Na₂H(OH) (#62) was studied in DFT (PBE), where its K_0 equals 21 GPa.

Within DFT (r2SCAN), lanthanum tantalum ruthenium germanide (LaTaRu₄Ge₃) (#107) is found to have a K_0 of 167 GPa.

NiFeO3(OH) (Pc) was studied in r2SCAN+rVV10, where its K_0 equals 202 GPa.

AuAlS2 (R-3m) was studied in DFT (r2SCAN), where its K_0 equals 88 GPa.